Relaxed structures from a DFT study of C on O's site next to interstitial H in Ga2O3 (C2/m)

They can include metastable forms and reference structures, such as a clean host or a free molecule. Learned potentials proposed many of the starting structures, and made any amorphous part.

A periodic cell (CGa68HO101, charge +1), relaxed in HSE06:
171
Lattice="-3.3507 -4.5598 -11.2842 -1.3888 -12.1593 5.641 -10.8679 6.0797 -5.6454" pbc="T T T"
Ga -13.511 -1.509 -15.255
Ga -13.516 1.52 -15.277
O -13.039 -4.557 -13.481
O -13.042 -1.523 -13.483
O -13.05 1.517 -13.504
Ga -10.17 -0.006 -12.953
Ga -10.176 -3.037 -12.944
O -9.186 -1.521 -12.655
O -9.192 -4.554 -12.637
Ga -13.41 -6.089 -12.365
Ga -13.388 -3.044 -12.323
Ga -13.376 -0.003 -12.331
O -11.522 -6.092 -11.642
O -5.39 -4.564 -11.649
O -11.505 -3.043 -11.625
O -11.502 -0.001 -11.643
O -13.57 -7.592 -10.938
O -7.446 -6.077 -10.916
O -13.551 -4.568 -10.907
O -7.442 -3.047 -10.917
O -13.541 -1.539 -10.907
Ga -11.683 -10.636 -10.26
Ga -11.682 -7.597 -10.265
Ga -11.68 -4.559 -10.25
Ga -5.551 -6.079 -10.242
Ga -5.559 -3.045 -10.24
Ga -11.668 -1.529 -10.219
Ga -11.665 1.506 -10.244
O -9.785 -7.603 -9.892
O -3.636 -6.076 -9.923
O -9.786 -4.568 -9.893
O -9.764 -1.535 -9.909
O -9.746 1.501 -9.905
Ga -8.783 -9.119 -9.637
Ga -8.794 -6.083 -9.64
Ga -8.787 -3.058 -9.629
Ga -8.77 -0.03 -9.615
O -12.023 -12.147 -9.087
O -12.029 -9.102 -9.096
O -5.904 -7.588 -9.076
O -5.902 -4.567 -9.078
O -5.904 -1.53 -9.081
O -12.002 -0.006 -9.071
O -11.991 3.035 -9.084
O -11.96 -6.062 -9.041
O -11.957 -3.077 -9.025
O -8.358 -9.103 -7.851
O -8.337 -12.152 -7.849
O -8.469 -6.045 -7.83
O -8.429 -3.087 -7.83
O -8.322 -0.008 -7.838
Ga -5.449 -13.666 -7.312
Ga -5.433 -10.637 -7.31
Ga -11.604 -9.156 -7.332
Ga -5.389 -7.611 -7.319
Ga -11.659 -6.108 -7.268
Ga -5.398 -4.576 -7.317
Ga -5.433 -1.523 -7.31
Ga -11.564 0.013 -7.289
Ga -11.562 3.04 -7.296
Ga -11.626 -2.976 -7.244
O -10.563 4.559 -7.058
O -4.452 -12.156 -7.008
O -10.582 -10.637 -7.015
O -4.422 -9.133 -7.016
O -4.411 -6.09 -7.025
O -4.446 -3.045 -7.031
O -10.573 -1.51 -6.985
O -10.569 1.528 -7.012
O -10.631 -7.611 -6.864
Ga -8.664 -13.678 -6.695
Ga -8.663 -10.641 -6.696
Ga -8.599 -7.598 -6.697
Ga -2.55 -3.053 -6.702
Ga -8.652 -1.522 -6.674
Ga -8.668 1.51 -6.66
Ga -8.565 -4.556 -6.616
O -10.792 -4.567 -6.414
O -13.01 -6.244 -6.053
O -6.78 -13.682 -6.006
O -6.776 -10.639 -6.014
O -12.917 -9.135 -6.007
O -6.737 -7.618 -6.033
O -6.728 -4.575 -6.014
O -6.761 -1.508 -6.011
O -6.782 1.529 -6
H -10.899 -7.659 -5.436
O -8.828 -12.163 -5.282
O -8.807 -9.125 -5.288
O -8.741 -6.127 -5.296
O -2.69 -4.57 -5.281
O -8.759 -3.004 -5.293
O -2.774 -1.56 -5.279
O -8.824 0.012 -5.269
O -8.827 3.053 -5.277
C -11.129 -4.559 -4.882
Ga -6.947 -12.165 -4.6
Ga -6.909 -9.132 -4.611
Ga -13.212 -7.616 -4.598
Ga -6.897 -6.094 -4.584
Ga -6.931 -3.025 -4.574
Ga -6.94 0.014 -4.592
Ga -6.94 3.045 -4.592
O -11.068 -7.665 -4.421
O -5.032 -15.211 -4.317
O -5.04 -12.159 -4.271
O -5.015 -9.13 -4.278
O -5.009 -6.08 -4.29
O -5.039 -3.053 -4.265
O -11.18 -1.459 -4.263
O -5.035 0.021 -4.268
O -11.159 1.543 -4.262
Ga -10.228 -3.031 -4.066
Ga -4.06 -13.688 -4.007
Ga -4.036 -10.65 -3.98
Ga -4.036 -7.603 -3.991
Ga -10.13 -5.975 -4.022
Ga -4.028 -4.559 -3.983
Ga -4.094 -1.517 -3.966
Ga -10.168 0.025 -3.969
Ga -10.069 -9.214 -3.939
O -7.302 -10.638 -3.445
O -7.256 -7.616 -3.447
O -7.279 -4.567 -3.448
O -7.26 -1.504 -3.43
O -7.288 1.531 -3.431
O -9.755 -3.042 -2.266
O -3.623 -13.7 -2.232
O -3.577 -10.641 -2.205
O -9.699 -9.12 -2.182
O -3.615 -7.579 -2.22
O -9.746 -6.085 -2.25
O -3.585 -4.549 -2.209
O -3.597 -1.517 -2.204
O -3.581 1.521 -2.204
Ga -6.846 -10.636 -1.669
Ga -6.819 -7.595 -1.667
Ga -6.826 -4.553 -1.675
Ga -6.824 -1.513 -1.655
O -11.961 -4.557 -1.471
O -5.852 -12.151 -1.383
O -5.848 -9.125 -1.373
O -5.845 -6.069 -1.38
O -5.844 -3.035 -1.364
Ga -3.965 -12.17 -1.077
Ga -3.952 -9.098 -1.062
Ga -10.055 -4.548 -1.084
Ga -10.054 -7.591 -1.04
Ga -3.933 -6.069 -1.05
Ga -3.931 -3.037 -1.047
Ga -3.929 0.003 -1.048
O -2.133 -8.979 -0.408
O -8.169 -7.584 -0.376
O -2.048 -6.041 -0.364
O -8.18 -4.552 -0.387
O -2.038 -3.025 -0.364
O -10.222 -6.068 0.335
O -4.07 -10.645 0.366
O -4.123 -7.556 0.361
O -4.096 -4.538 0.358
Ga -2.225 -7.572 1.046
Ga -2.203 -4.549 1.044
Ga -2.218 -10.628 1.064
O -6.419 -9.115 1.371
O -6.435 -6.066 1.374
Ga -5.42 -10.628 1.659
Ga -5.445 -7.587 1.661
O -2.539 -12.194 2.205
O -2.573 -9.096 2.207
O -2.568 -6.055 2.209
Ga -2.092 -12.166 3.983

A periodic cell (CGa68HO101, charge +2, net moment 1 μB), relaxed in HSE06:
171
Lattice="-3.3507 -4.5598 -11.2842 -1.3888 -12.1593 5.641 -10.8679 6.0797 -5.6454" pbc="T T T"
Ga -13.534 -1.508 -15.258
Ga -13.543 1.521 -15.264
O -13.075 -4.546 -13.494
O -13.077 -1.512 -13.488
O -13.068 1.525 -13.495
Ga -10.17 -0.004 -12.951
Ga -10.165 -3.038 -12.946
O -9.184 -4.562 -12.658
O -9.182 -1.52 -12.655
Ga -13.423 -6.062 -12.319
Ga -13.389 -3.037 -12.332
Ga -13.374 0.013 -12.329
O -5.373 -4.532 -11.693
O -11.521 -6.069 -11.646
O -11.504 -3.046 -11.645
O -11.506 -0.01 -11.65
O -7.408 -6.073 -11.062
O -13.576 -7.594 -10.925
O -13.574 -4.552 -10.934
O -7.438 -3.047 -10.925
O -13.57 -1.53 -10.936
Ga -5.545 -5.955 -10.359
Ga -11.658 -1.54 -10.254
Ga -11.691 -10.647 -10.236
Ga -11.705 -7.612 -10.247
Ga -11.673 -4.575 -10.245
Ga -5.556 -2.987 -10.249
Ga -11.671 1.513 -10.242
O -9.797 -7.645 -9.984
O -3.708 -6.089 -9.853
O -9.745 -4.606 -9.879
O -9.749 -1.554 -9.891
O -9.772 1.497 -9.901
Ga -8.774 -6.142 -9.778
Ga -8.792 -9.14 -9.608
Ga -8.756 -3.076 -9.599
Ga -8.775 -0.021 -9.627
O -12.03 -12.16 -9.077
O -12.025 -9.128 -9.083
O -12.021 -6.088 -9.086
O -5.887 -4.514 -9.106
O -12.008 -3.058 -9.089
O -5.912 -1.498 -9.069
O -12.02 -0.022 -9.103
O -11.996 3.034 -9.07
O -6.376 -7.206 -8.703
C -7.528 -6.557 -8.325
O -8.303 -12.194 -7.859
O -8.33 -9.187 -7.824
O -8.328 -3.06 -7.8
O -8.333 0.021 -7.846
H -7.358 -5.94 -7.448
Ga -11.534 -0.028 -7.351
Ga -5.443 -13.669 -7.302
Ga -5.47 -10.628 -7.33
Ga -11.55 -9.129 -7.317
Ga -11.558 -6.093 -7.322
Ga -5.419 -4.511 -7.324
Ga -11.555 -3.056 -7.321
Ga -5.439 -1.497 -7.299
Ga -11.564 3.037 -7.291
O -4.46 -9.105 -7.071
O -10.517 -7.597 -7.081
Ga -5.377 -7.565 -7.093
O -10.519 -4.586 -7.064
O -4.466 -12.137 -7.035
O -10.568 -10.648 -7.009
O -4.434 -6.03 -6.978
O -4.441 -3.01 -7.009
O -10.561 -1.542 -7.012
O -10.602 1.508 -6.98
O -10.594 4.561 -6.989
Ga -8.668 -13.702 -6.692
Ga -8.662 -10.715 -6.684
Ga -2.519 -3.03 -6.697
Ga -8.655 -1.466 -6.69
Ga -8.677 1.532 -6.67
Ga -8.693 -7.772 -6.567
Ga -8.741 -4.365 -6.452
O -6.779 -13.677 -6.003
O -6.78 -10.637 -5.999
O -12.881 -9.116 -6.012
O -12.881 -6.081 -6.025
O -6.803 -4.56 -6.026
O -6.786 -1.513 -5.997
O -6.789 1.525 -5.994
O -6.789 -7.617 -5.907
O -8.837 -6.068 -5.39
O -8.825 -12.167 -5.283
O -2.68 -4.551 -5.275
O -2.678 -1.521 -5.297
O -8.851 0.024 -5.271
O -8.854 3.042 -5.265
O -8.837 -9.151 -5.228
O -8.84 -2.968 -5.193
Ga -6.935 -12.151 -4.591
Ga -13.059 -7.61 -4.609
Ga -6.925 -6.08 -4.555
Ga -6.91 -3.001 -4.554
Ga -6.943 0.021 -4.585
Ga -6.951 3.043 -4.584
Ga -6.937 -9.137 -4.526
O -5.037 -15.194 -4.276
O -5.031 -12.16 -4.273
O -5.023 -9.116 -4.285
O -11.134 -7.604 -4.312
O -5.017 -6.085 -4.262
O -11.126 -4.548 -4.319
O -5.016 -3.048 -4.278
O -11.185 -1.49 -4.275
O -5.028 -0.003 -4.275
O -11.233 1.552 -4.224
Ga -4.044 -13.679 -3.98
Ga -4.042 -10.644 -3.986
Ga -4.019 -7.609 -3.974
Ga -10.17 -6.08 -3.999
Ga -4.02 -4.563 -3.983
Ga -4.027 -1.519 -4.017
Ga -10.194 0.026 -3.975
Ga -10.2 -9.14 -3.945
Ga -10.221 -3.003 -3.923
O -7.285 -10.646 -3.415
O -7.317 -7.586 -3.409
O -7.294 -4.555 -3.449
O -7.281 -1.498 -3.432
O -7.289 1.527 -3.429
O -3.534 -1.536 -2.257
O -3.57 -13.677 -2.213
O -3.578 -10.641 -2.216
O -9.739 -9.116 -2.183
O -3.579 -7.615 -2.207
O -9.731 -6.078 -2.224
O -3.573 -4.564 -2.196
O -9.715 -3.021 -2.183
O -3.576 1.519 -2.229
Ga -6.846 -4.555 -1.66
Ga -6.839 -1.509 -1.661
Ga -6.826 -10.637 -1.638
Ga -6.839 -7.597 -1.637
O -5.83 -12.151 -1.363
O -5.839 -9.112 -1.38
O -5.847 -6.071 -1.377
O -11.959 -4.544 -1.392
O -5.845 -3.037 -1.405
Ga -3.914 -12.161 -1.063
Ga -3.926 -9.137 -1.055
Ga -3.953 -6.108 -1.079
Ga -3.938 -3.032 -1.089
Ga -3.919 0.001 -1.119
Ga -10.064 -7.589 -1.039
Ga -10.063 -4.557 -1.046
O -2.021 -9.137 -0.374
O -8.185 -7.599 -0.354
O -2.038 -6.125 -0.425
O -8.19 -4.577 -0.374
O -2.021 -3.052 -0.265
O -4.078 -10.643 0.349
O -4.087 -7.604 0.352
O -10.243 -6.09 0.36
O -4.068 -4.535 0.389
Ga -2.174 -4.708 0.856
Ga -2.19 -10.649 1.024
Ga -2.22 -7.639 1.044
O -6.423 -9.125 1.358
O -6.419 -6.095 1.366
Ga -5.429 -10.64 1.637
Ga -5.432 -7.613 1.655
O -2.507 -12.163 2.178
O -2.528 -9.138 2.199
O -2.559 -6.062 2.167
Ga -2.059 -12.145 3.945

A periodic cell (CGa68HO101, charge +3), relaxed in HSE06:
171
Lattice="-3.3507 -4.5598 -11.2842 -1.3888 -12.1593 5.641 -10.8679 6.0797 -5.6454" pbc="T T T"
Ga -13.535 -1.514 -15.253
Ga -13.532 1.514 -15.26
O -13.069 -4.547 -13.494
O -13.073 -1.52 -13.49
O -13.071 1.512 -13.495
Ga -10.175 -3.035 -12.946
Ga -10.161 0.009 -12.948
O -9.189 -4.559 -12.662
O -9.183 -1.518 -12.652
Ga -13.421 -6.058 -12.311
Ga -13.394 -3.042 -12.33
Ga -13.371 -0.007 -12.326
O -11.501 -0.008 -11.653
O -11.519 -6.079 -11.633
O -5.346 -4.521 -11.623
O -11.505 -3.048 -11.644
O -7.376 -6.085 -11.134
O -13.589 -7.605 -10.91
O -13.574 -4.558 -10.936
O -7.4 -3.078 -10.902
O -13.561 -1.537 -10.937
Ga -5.487 -6.083 -10.475
Ga -5.526 -2.885 -10.435
Ga -11.653 -1.544 -10.253
Ga -11.671 1.502 -10.257
Ga -11.668 -10.627 -10.227
Ga -11.677 -7.591 -10.233
Ga -11.662 -4.569 -10.242
O -9.734 -7.576 -9.906
O -9.729 -4.587 -9.897
O -9.738 -1.552 -9.894
O -9.775 1.488 -9.897
Ga -8.693 -6.083 -9.782
O -3.716 -6.079 -9.838
Ga -8.752 -9.099 -9.587
Ga -8.745 -3.064 -9.584
Ga -8.766 -0.021 -9.627
O -12.012 -12.14 -9.074
O -12.003 -9.106 -9.079
O -12.02 -6.078 -9.082
O -12.003 -3.058 -9.091
O -5.916 -1.537 -9.117
O -12.024 -0.024 -9.109
O -11.992 3.028 -9.094
O -6.281 -7.21 -8.833
O -6.282 -4.948 -8.835
C -7.117 -6.079 -8.539
O -8.307 -12.16 -7.879
O -8.328 -9.09 -7.787
O -8.32 -3.065 -7.784
O -8.308 0.016 -7.848
H -7.305 -6.078 -7.467
Ga -11.529 -0.033 -7.359
Ga -5.473 -10.631 -7.34
Ga -11.548 -9.12 -7.315
Ga -11.566 -6.083 -7.32
Ga -11.555 -3.052 -7.324
Ga -5.472 -1.522 -7.33
Ga -11.527 3.02 -7.333
Ga -5.416 -7.594 -7.162
Ga -5.417 -4.56 -7.163
O -4.468 -9.112 -7.077
O -10.524 -7.583 -7.058
O -10.524 -4.582 -7.059
O -4.466 -3.044 -7.072
O -4.46 -12.13 -7.043
O -10.557 -10.633 -7.004
O -10.555 -1.543 -7.014
O -10.582 1.494 -6.991
O -10.601 4.56 -6.974
O -4.433 -6.077 -6.947
Ga -8.683 -13.668 -6.739
Ga -8.655 -10.69 -6.698
Ga -2.52 -3.043 -6.703
Ga -8.654 -1.463 -6.682
Ga -8.665 1.526 -6.661
Ga -8.76 -7.792 -6.433
Ga -8.76 -4.361 -6.435
O -6.777 -13.636 -6.077
O -6.787 -10.622 -6.005
O -12.883 -9.119 -6.02
O -6.833 -7.585 -5.958
O -12.893 -6.09 -6.027
O -6.833 -4.568 -5.959
O -6.787 -1.523 -5.999
O -6.787 1.53 -5.986
O -8.863 -6.077 -5.376
O -8.82 -12.172 -5.296
O -2.69 -4.553 -5.289
O -2.689 -1.534 -5.318
O -8.849 0.025 -5.268
O -8.853 3.056 -5.254
O -8.845 -9.183 -5.175
O -8.849 -2.967 -5.178
Ga -6.949 -12.125 -4.594
Ga -13.066 -7.612 -4.622
Ga -6.942 0.026 -4.582
Ga -6.946 3.054 -4.576
Ga -6.929 -9.141 -4.52
Ga -6.93 -6.076 -4.537
Ga -6.928 -3.002 -4.526
O -5.048 -12.173 -4.291
O -5.027 -9.121 -4.302
O -11.139 -7.608 -4.3
O -5.024 -6.086 -4.263
O -11.141 -4.546 -4.307
O -5.022 -3.055 -4.298
O -11.193 -1.488 -4.274
O -5.029 0.006 -4.279
O -5.108 -15.232 -4.235
O -11.239 1.552 -4.231
Ga -4.07 -13.697 -3.986
Ga -4.049 -10.656 -3.998
Ga -4.022 -7.612 -3.991
Ga -10.193 -6.075 -3.971
Ga -4.02 -4.568 -3.987
Ga -4.038 -1.517 -4.04
Ga -10.196 0.025 -3.973
Ga -10.224 -9.149 -3.909
Ga -10.232 -3 -3.915
O -7.286 -10.65 -3.409
O -7.313 -7.592 -3.418
O -7.312 -4.558 -3.423
O -7.28 -1.491 -3.425
O -7.287 1.536 -3.429
O -3.519 -1.53 -2.288
O -3.592 -13.698 -2.225
O -3.597 -10.659 -2.226
O -9.742 -9.11 -2.16
O -3.587 -7.625 -2.222
O -9.74 -6.07 -2.202
O -3.577 -4.576 -2.207
O -9.728 -3.021 -2.172
O -3.573 1.52 -2.221
Ga -6.843 -1.51 -1.653
Ga -6.828 -10.652 -1.63
Ga -6.841 -7.606 -1.639
Ga -6.844 -4.561 -1.644
O -5.851 -12.183 -1.384
O -5.845 -9.124 -1.384
O -5.849 -6.08 -1.376
O -11.973 -4.538 -1.363
O -5.849 -3.038 -1.399
Ga -3.933 -12.176 -1.075
Ga -3.931 -9.146 -1.073
Ga -3.955 -6.121 -1.091
Ga -3.945 -3.042 -1.131
Ga -3.937 -0.01 -1.14
Ga -10.061 -7.584 -1.016
Ga -10.059 -4.545 -1.023
O -2.028 -9.145 -0.388
O -2.036 -6.136 -0.437
O -8.178 -7.585 -0.345
O -8.176 -4.555 -0.349
O -1.995 -3.088 -0.332
O -4.088 -10.654 0.338
O -4.088 -7.605 0.332
O -10.241 -6.074 0.373
O -4.056 -4.528 0.379
Ga -2.177 -4.725 0.846
Ga -2.202 -10.657 1.006
Ga -2.223 -7.641 1.02
O -6.416 -9.111 1.367
O -6.395 -6.049 1.379
Ga -5.428 -10.632 1.635
Ga -5.431 -7.588 1.631
O -2.514 -12.166 2.182
O -2.54 -9.14 2.172
O -2.577 -6.069 2.161
Ga -2.049 -12.144 3.942
Ga -2.062 -9.095 3.929

A periodic cell (CGa68HO101, charge +2, net moment 1 μB), relaxed in HSE06:
171
Lattice="-3.3507 -4.5598 -11.2842 -1.3888 -12.1593 5.641 -10.8679 6.0797 -5.6454" pbc="T T T"
Ga -13.533 -1.514 -15.254
Ga -13.53 1.515 -15.26
O -13.065 -4.548 -13.496
O -13.068 -1.52 -13.491
O -13.067 1.512 -13.495
Ga -10.176 -3.035 -12.948
Ga -10.163 0.009 -12.949
O -9.189 -4.558 -12.665
O -9.183 -1.518 -12.655
Ga -13.418 -6.059 -12.315
Ga -13.392 -3.043 -12.332
Ga -13.37 -0.006 -12.327
O -11.501 -0.009 -11.652
O -11.517 -6.078 -11.635
O -5.347 -4.519 -11.624
O -11.504 -3.048 -11.645
O -7.378 -6.083 -11.134
O -13.588 -7.604 -10.914
O -13.573 -4.557 -10.939
O -7.403 -3.076 -10.907
O -13.562 -1.537 -10.939
Ga -5.484 -6.081 -10.478
Ga -5.528 -2.886 -10.432
Ga -11.655 -1.542 -10.253
Ga -11.673 1.504 -10.257
Ga -11.671 -10.627 -10.228
Ga -11.676 -7.591 -10.234
Ga -11.661 -4.569 -10.244
O -9.734 -7.575 -9.905
O -9.728 -4.586 -9.898
O -9.74 -1.549 -9.897
O -9.777 1.49 -9.897
Ga -8.691 -6.082 -9.776
O -3.713 -6.079 -9.839
Ga -8.753 -9.1 -9.59
Ga -8.746 -3.061 -9.587
Ga -8.766 -0.018 -9.628
O -12.016 -12.141 -9.075
O -12.007 -9.106 -9.081
O -12.024 -6.077 -9.086
O -12.006 -3.056 -9.094
O -5.918 -1.534 -9.118
O -12.027 -0.023 -9.109
O -11.999 3.028 -9.095
O -6.274 -7.21 -8.837
O -6.274 -4.948 -8.839
C -7.109 -6.079 -8.543
O -8.307 -12.159 -7.879
O -8.325 -9.091 -7.791
O -8.317 -3.062 -7.789
O -8.306 0.017 -7.85
H -7.302 -6.077 -7.472
Ga -11.532 -0.03 -7.359
Ga -5.473 -10.632 -7.34
Ga -11.553 -9.12 -7.315
Ga -11.57 -6.082 -7.321
Ga -11.56 -3.05 -7.325
Ga -5.472 -1.52 -7.332
Ga -11.529 3.022 -7.335
Ga -5.413 -7.596 -7.163
Ga -5.413 -4.559 -7.164
O -4.464 -9.115 -7.079
O -10.53 -7.584 -7.058
O -10.531 -4.579 -7.06
O -4.462 -3.041 -7.075
O -4.459 -12.13 -7.044
O -10.558 -10.633 -7.007
O -4.43 -6.078 -6.951
O -10.557 -1.541 -7.018
O -10.581 1.497 -6.993
O -10.6 4.561 -6.975
Ga -8.683 -13.667 -6.739
Ga -8.656 -10.686 -6.699
Ga -2.519 -3.042 -6.704
Ga -8.654 -1.465 -6.685
Ga -8.665 1.526 -6.665
Ga -8.759 -7.784 -6.443
Ga -8.759 -4.368 -6.445
O -6.777 -13.635 -6.075
O -6.786 -10.623 -6.005
O -12.886 -9.122 -6.019
O -6.827 -7.588 -5.957
O -12.897 -6.089 -6.026
O -6.827 -4.565 -5.958
O -6.786 -1.521 -5.999
O -6.786 1.53 -5.987
O -8.859 -6.076 -5.37
O -8.821 -12.171 -5.299
O -2.692 -4.555 -5.291
O -2.691 -1.533 -5.32
O -8.848 0.024 -5.271
O -8.852 3.055 -5.257
O -8.846 -9.182 -5.183
O -8.849 -2.968 -5.187
Ga -6.949 -12.124 -4.596
Ga -13.068 -7.611 -4.622
Ga -6.943 0.026 -4.585
Ga -6.947 3.054 -4.578
Ga -6.929 -9.139 -4.524
Ga -6.934 -6.075 -4.537
Ga -6.928 -3.003 -4.531
O -5.047 -12.173 -4.291
O -5.026 -9.122 -4.302
O -11.144 -7.606 -4.296
O -5.026 -6.086 -4.263
O -11.146 -4.547 -4.304
O -5.022 -3.053 -4.298
O -11.193 -1.489 -4.274
O -5.03 0.007 -4.279
O -5.107 -15.231 -4.234
O -11.238 1.552 -4.231
Ga -4.068 -13.697 -3.987
Ga -4.046 -10.655 -4
Ga -4.023 -7.611 -3.992
Ga -10.189 -6.074 -3.969
Ga -4.021 -4.568 -3.988
Ga -4.037 -1.516 -4.041
Ga -10.194 0.025 -3.975
Ga -10.222 -9.146 -3.914
Ga -10.229 -3.003 -3.92
O -7.288 -10.649 -3.412
O -7.314 -7.594 -3.418
O -7.313 -4.555 -3.423
O -7.282 -1.491 -3.428
O -7.289 1.536 -3.431
O -3.519 -1.529 -2.288
O -3.588 -13.696 -2.227
O -3.593 -10.658 -2.228
O -9.738 -9.11 -2.164
O -3.585 -7.624 -2.223
O -9.737 -6.069 -2.198
O -3.575 -4.575 -2.208
O -9.724 -3.02 -2.176
O -3.572 1.522 -2.223
Ga -6.843 -1.51 -1.656
Ga -6.828 -10.651 -1.633
Ga -6.842 -7.606 -1.64
Ga -6.844 -4.56 -1.646
O -5.849 -12.181 -1.387
O -5.844 -9.123 -1.385
O -5.849 -6.08 -1.377
O -11.972 -4.538 -1.364
O -5.848 -3.037 -1.4
Ga -3.932 -12.174 -1.076
Ga -3.931 -9.145 -1.073
Ga -3.955 -6.119 -1.091
Ga -3.944 -3.041 -1.131
Ga -3.936 -0.009 -1.14
Ga -10.06 -7.584 -1.018
Ga -10.057 -4.544 -1.025
O -2.032 -9.141 -0.387
O -2.037 -6.133 -0.435
O -8.176 -7.586 -0.344
O -8.174 -4.553 -0.348
O -1.997 -3.087 -0.333
O -4.09 -10.652 0.336
O -4.091 -7.602 0.331
O -10.239 -6.073 0.373
O -4.059 -4.528 0.376
Ga -2.179 -4.722 0.85
Ga -2.204 -10.656 1.007
Ga -2.224 -7.64 1.02
O -6.418 -9.11 1.367
O -6.398 -6.05 1.378
Ga -5.428 -10.631 1.634
Ga -5.432 -7.587 1.631
O -2.522 -12.165 2.182
O -2.547 -9.139 2.173
O -2.58 -6.069 2.161
Ga -2.05 -12.144 3.941
Ga -2.063 -9.096 3.929

A periodic cell (CGa68HO101, charge +3), relaxed in HSE06:
171
Lattice="-3.3507 -4.5598 -11.2842 -1.3888 -12.1593 5.641 -10.8679 6.0797 -5.6454" pbc="T T T"
Ga -13.533 -1.514 -15.251
Ga -13.529 1.522 -15.263
O -13.068 -4.551 -13.494
O -13.076 -1.517 -13.486
O -13.068 1.519 -13.496
Ga -10.159 -3.029 -12.941
Ga -10.158 0.009 -12.943
O -9.186 -4.561 -12.653
O -9.175 -1.511 -12.65
Ga -13.427 -6.061 -12.316
Ga -13.374 -3.046 -12.332
Ga -13.366 0.008 -12.331
O -5.356 -4.49 -11.739
O -11.515 -6.069 -11.635
O -11.497 -3.048 -11.639
O -11.503 -0.009 -11.65
O -7.362 -6.064 -11.127
O -13.583 -7.596 -10.922
O -13.573 -4.555 -10.936
O -7.436 -3.054 -10.931
O -13.573 -1.533 -10.941
Ga -5.461 -5.929 -10.514
Ga -5.583 -2.994 -10.258
Ga -11.655 -1.539 -10.253
Ga -11.676 -10.635 -10.231
Ga -11.699 -7.598 -10.244
Ga -11.671 -4.572 -10.241
Ga -11.683 1.505 -10.247
O -9.77 -7.609 -9.941
Ga -8.737 -6.114 -9.886
O -3.701 -6.085 -9.86
O -9.726 -4.603 -9.868
O -9.748 -1.548 -9.889
O -9.79 1.484 -9.891
Ga -8.778 -9.119 -9.584
Ga -8.751 -3.062 -9.598
Ga -8.771 -0.019 -9.623
O -12.02 -12.141 -9.068
O -12.014 -9.114 -9.086
O -12.023 -6.08 -9.087
O -5.974 -4.628 -9.116
O -12.002 -3.057 -9.089
O -5.929 -1.521 -9.072
O -12.036 -0.026 -9.104
O -11.995 3.034 -9.084
O -6.366 -7.269 -8.68
C -7.343 -6.499 -8.478
O -8.296 -12.165 -7.859
O -8.347 -9.07 -7.777
O -8.322 -3.057 -7.8
O -8.322 0.026 -7.843
H -7.389 -6.131 -7.443
Ga -11.531 -0.027 -7.357
Ga -5.449 -13.666 -7.307
Ga -5.479 -10.637 -7.333
Ga -11.566 -9.125 -7.32
Ga -11.572 -6.078 -7.325
Ga -5.434 -4.534 -7.332
Ga -11.555 -3.049 -7.32
Ga -5.453 -1.511 -7.301
Ga -11.539 3.036 -7.317
O -4.452 -9.125 -7.07
O -10.542 -7.586 -7.064
O -10.52 -4.582 -7.061
O -4.47 -12.138 -7.039
O -10.558 -10.628 -7.003
Ga -5.345 -7.594 -6.963
O -4.438 -6.048 -6.998
O -4.461 -3.036 -7.034
O -10.557 -1.539 -7.01
O -10.595 1.506 -6.982
O -10.592 4.569 -6.988
Ga -8.665 -13.686 -6.699
Ga -8.656 -10.698 -6.681
Ga -2.531 -3.036 -6.705
Ga -8.653 -1.459 -6.691
Ga -8.672 1.53 -6.652
Ga -8.806 -7.805 -6.389
Ga -8.752 -4.355 -6.45
O -6.833 -4.613 -6.058
O -6.785 -13.673 -6.007
O -6.79 -10.615 -6
O -12.891 -9.12 -6.017
O -12.894 -6.082 -6.035
O -6.791 -1.522 -5.992
O -6.787 1.528 -5.981
O -6.842 -7.602 -5.91
O -8.867 -6.087 -5.374
O -8.824 -12.164 -5.283
O -2.69 -4.557 -5.285
O -2.688 -1.53 -5.318
O -8.85 0.027 -5.266
O -8.85 3.051 -5.252
O -8.856 -9.195 -5.151
O -8.841 -2.973 -5.185
Ga -6.945 -12.161 -4.588
Ga -13.07 -7.613 -4.629
Ga -6.947 0.033 -4.579
Ga -6.949 3.055 -4.57
Ga -6.937 -9.152 -4.488
Ga -6.931 -6.079 -4.542
Ga -6.923 -2.989 -4.546
O -5.074 -15.218 -4.265
O -5.043 -12.167 -4.285
O -5.024 -9.11 -4.306
O -11.14 -7.609 -4.309
O -5.019 -6.099 -4.283
O -11.137 -4.543 -4.315
O -5.029 -3.054 -4.295
O -11.192 -1.488 -4.274
O -5.034 0.005 -4.277
O -11.235 1.551 -4.225
Ga -4.067 -13.693 -3.992
Ga -4.05 -10.65 -3.999
Ga -4.006 -7.613 -3.964
Ga -10.199 -6.075 -3.973
Ga -4.031 -4.57 -3.996
Ga -4.04 -1.519 -4.047
Ga -10.195 0.024 -3.972
Ga -10.245 -9.155 -3.893
Ga -10.229 -3 -3.916
O -7.287 -4.552 -3.451
O -7.277 -10.665 -3.402
O -7.314 -7.589 -3.401
O -7.286 -1.488 -3.431
O -7.287 1.538 -3.421
O -3.529 -1.533 -2.295
O -3.586 -13.691 -2.228
O -3.59 -10.647 -2.228
O -9.741 -9.111 -2.154
O -3.579 -7.621 -2.203
O -9.731 -6.072 -2.211
O -3.585 -4.572 -2.207
O -9.704 -3.015 -2.181
O -3.581 1.539 -2.245
Ga -6.839 -4.55 -1.657
Ga -6.849 -1.504 -1.665
Ga -6.826 -10.648 -1.623
Ga -6.837 -7.598 -1.627
O -5.839 -12.169 -1.364
O -5.841 -9.118 -1.385
O -5.845 -6.069 -1.374
O -11.948 -4.529 -1.394
O -5.846 -3.026 -1.396
Ga -3.922 0.011 -1.175
Ga -3.922 -12.169 -1.081
Ga -3.93 -9.145 -1.06
Ga -3.953 -6.113 -1.079
Ga -3.933 -3.032 -1.13
Ga -10.059 -7.581 -1.016
Ga -10.053 -4.544 -1.037
O -2.025 -9.138 -0.378
O -2.039 -6.122 -0.434
O -8.176 -4.561 -0.364
O -8.178 -7.585 -0.341
O -2 -3.045 -0.296
O -4.086 -10.642 0.335
O -4.087 -7.596 0.347
O -10.236 -6.077 0.366
O -4.054 -4.502 0.406
Ga -2.164 -4.715 0.842
Ga -2.201 -10.644 1.01
Ga -2.226 -7.639 1.045
O -6.421 -9.107 1.357
O -6.401 -6.069 1.385
Ga -5.435 -10.628 1.621
Ga -5.426 -7.599 1.654
O -2.507 -12.162 2.158
O -2.54 -9.138 2.195
O -2.573 -6.055 2.166
Ga -2.025 -12.128 3.908
